Simulation summary

Crystal & Symmetry & Case & Functional & Remark & Result \\
\hline
InGeO3 & P-31m & - & DFT (r2SCAN) & - & rms displacement of In along c at 298 K 0.094 Å; rms vibrational amplitude of indium in a direction perpendicular to c at 298 K 0.064 Å; rms displacement of Ge along c at 298 K 0.064 Å; rms vibrational amplitude of germanium in a direction perpendicular to c at 298 K 0.067 Å; rms displacement of O along c at 298 K 0.095 Å; rms vibrational amplitude of oxygen in a direction perpendicular to c at 298 K 0.078 Å \\
anti-Ruddlesden–Popper Ba4As2O & - & n-type carriers & r2SCAN with spin–orbit coupling & The undoped crystal's own electrons and holes change the coefficient by 10 μV/K or more up to 10¹⁸ per cm³ at 900 K, and the second set's often at heavier doping and lower temperature too. Those values hang on the gap, and on giving electrons and holes the same relaxation time. r2SCAN usually makes a gap too narrow. HSE06 gives these bands a gap of 1.13 eV & maximum PF/τ at 900 K with a Seebeck coefficient of at least 100 μV/K in magnitude 12 ×10¹⁰ W/(m K² s) \\
KBPO4F & Cc & - & DFT (r2SCAN) & - & maximum polar-mode LO frequency ωLO 1300 1/cm \\
monoclinic calcium pyroborate & P21/c & - & DFT (r2SCAN) & - & √⟨u²⟩ per Cartesian component for Ca at 298 K 0.083 Å; √⟨u²⟩ per Cartesian component for B at 298 K 0.081 Å; √⟨u²⟩ per Cartesian component for O at 298 K 0.096 Å \\
ZnCo2Se4 & Fd-3m & - & HSE06 with spin–orbit coupling & - & undoped Seebeck coefficient at 600 K in the density-of-states scattering model 475 μV/K; undoped Seebeck coefficient at 900 K in the density-of-states scattering model 347 μV/K \\
orthorhombic hafnium trisulfide & Cmcm & n-type carriers & r2SCAN with spin–orbit coupling & - & thermoelectric power at 600 K and a carrier density of 1e+18 cm⁻³ -597 μV/K; thermoelectric power at 600 K and a carrier density of 1e+19 cm⁻³ -399 μV/K; thermoelectric power at 600 K and a carrier density of 1e+20 cm⁻³ -210 μV/K; thermoelectric power at 600 K and a carrier density of 1e+21 cm⁻³ -89 μV/K \\
orthorhombic ScNbCo2Sb2 & Pmn21 & - & DFT (r2SCAN) & - & maximum polar-mode LO frequency ωLO 313 1/cm \\
cubic In3AlSb4 & P-43m & n-type carriers & r2SCAN with spin–orbit coupling & The undoped crystal's own electrons and holes change the coefficient by 10 μV/K or more up to 10¹⁸ per cm³ at 900 K, and the second set's often at heavier doping and lower temperature too. Those values hang on the gap, and on giving electrons and holes the same relaxation time. r2SCAN usually makes a gap too narrow. HSE06 gives these bands a gap of 0.60 eV & thermoelectric power at room temperature and a carrier density of 1e+18 cm⁻³ -106 μV/K; thermoelectric power at room temperature and a carrier density of 1e+19 cm⁻³ -54 μV/K; thermoelectric power at room temperature and a carrier density of 1e+20 cm⁻³ -65 μV/K \\
trigonal Ca3Te2S & P-3m1 & absolute temperature 600 K & r2SCAN+rVV10 & - & lattice thermal conductivity (kL) 2.2 W/(m K); isotopically pure lattice thermal conductivity 2.2 W/(m K); lattice thermal conductivity of a polycrystal with 100 nm grains 1.7 W/(m K); lattice thermal diffusivity αL 1.5 mm²/s; volumetric heat capacity at constant volume 1.43 MJ/(m³ K); heat-capacity-weighted anharmonic phonon linewidth as a percentage of frequency 3.6 \\
orthorhombic ZnMnGeO4 & Pnma & - & r2SCAN+U & - & mean linear expansion coefficient α at 100 K 5.2 ppm/K; mean linear expansion coefficient α at 200 K 8.8 ppm/K; mean linear expansion coefficient α at room temperature 10.3 ppm/K; mean linear expansion coefficient α at 400 K 11.0 ppm/K; mean linear expansion coefficient α at 500 K 11.4 ppm/K; mean linear expansion coefficient α at 700 K 11.8 ppm/K \\
tetragonal LiGeBO4 & I-4 & - & DFT (r2SCAN) & signs depend on the cell's orientation & 51 component of the linear electro-optic tensor r -1.21 pm/V; 13 component of the linear electro-optic tensor r -1.17 pm/V; 41 component of the linear electro-optic tensor r 0.44 pm/V; 63 component of the linear electro-optic tensor r 0.16 pm/V \\
tetragonal SrAg2P4O12 & P4/nbm & Sr 3d level, reference: strontium, in space group 225 & DFT (r2SCAN) & - & BE relative to the VBM 132.48 eV; BE shift -1.72 eV; initial-state shift -4.06 eV; screening correction to the initial-state core-level shift 2.33 eV \\